Computed values

* UPdSn [P6₃/mmc, #194]: DFT-PBEsol cell parameter a 4.914 Å, lattice constant c 5.670 Å, theoretical density 12.97 g/cc, mean nearest-neighbor separation 2.835 Å, shortest interatomic distance 2.835 Å; vs observed: a = 4.608, c = 7.31 Å (CaIn2 type, X-ray diffraction)
* Ruddlesden-Popper Sr2TiO4 [I4/mmm], Br substituting for O (next to 1 Ti), 1 in 20: DFT-r2SCAN cell parameter a 3.922 Å, lattice constant c 12.91 Å, d_avg (doped site to nearest atom) 2.688 Å, volumetric strain based on volume per atom 4.370 %